Calculated properties

Crystal, Space group, Case, Theory, Result
RbNaRhF₆, "P312, no. 149", -, vdW-DF2, density of states within about 0.2 eV of the Fermi level 0.902 states/eV per atom; spin polarisation near the Fermi level -99.11 %; largest spin moment on one atom 0.685 μB
B₆As₅Sb, "Pm, no. 6", -3% isotropic strain within the (100) plane, PBEsol, volume 13.6 Å³/atom
niggliite (PtSn), -, -, r2SCAN+SOC, density of states within about 0.2 eV of the Fermi level 0.351 states/eV per atom; mean Fermi velocity 9.980 10⁵ m/s
IrAl8, I4/mmm, -1.5% biaxial strain in the (110) plane, TASK, density of states within about 0.2 eV of the Fermi level 0.374 states/eV per atom
Cu₂HgSiSe₂Te₂, "Fmm2, no. 42", -, HSE06, computed band gap 0.76 eV
BeTl₂GeTe₄, "I4̄2m, no. 121", "I4̄2m ordering, 33% unlike pairs", PET-MAD-S 1.6 (machine-learned potential), volume 30.1 Å³/atom
Sr2LuInTe4, P2/m, at 3 GPa, r2SCAN, reflectance at 589 nm 31.09 %; refractive index at 589 nm 3.361; extinction coefficient at 589 nm 0.700; refractive index at 193 nm 1.275; extinction coefficient at 193 nm 2.213
YC, "F4̄3m, no. 216", -, optB88-vdW, volume 20.2 Å³/atom